Simulation summary

r2SCAN meta-GGA run on Co₃MnNbTe₄ (Cm, monoclinic) finished: total magnetic moment per atom = 0.00 Bohr magnetons per atom
r2SCAN meta-GGA run on LuMnSi₂ (C2/m, monoclinic) finished: total magnetic moment per atom = 0.00 Bohr magnetons per atom
r2SCAN+rVV10 run on ordered SnTe₀.₅Se₀.₅ (P2₁/c, monoclinic) finished: total magnetic moment per atom = 0.00 Bohr magnetons per atom
HSE06 hybrid DFT run on LaBiO₃ (Pnma, orthorhombic) finished: total magnetic moment per atom = 0.00 Bohr magnetons per atom
r2SCAN meta-GGA run on Ta2FeOsAl2 (C2/m) finished: total magnetic moment per atom = 0.41 Bohr magnetons per atom
r2SCAN+rVV10 run on PtPbBi (F-43m, cubic) finished: total magnetic moment per atom = 0.00 Bohr magnetons per atom
r2SCAN meta-GGA run on Mn₂Ni₃In (P-3m1, trigonal) finished: total magnetic moment per atom = 1.61 Bohr magnetons per atom
r2SCAN meta-GGA run on HgZn₂Be₃Te₆ (Pmc2₁, orthorhombic) finished: total magnetic moment per atom = 0.00 Bohr magnetons per atom